DFT results

| compound | space group | functional | average distance from the Pd site to its 10 nearest neighbors [Å] |
|---|---|---|---|
| monoclinic Ga3 Mg2 Pd2 | C2/m, no. 12 | r²SCAN | 2.703 |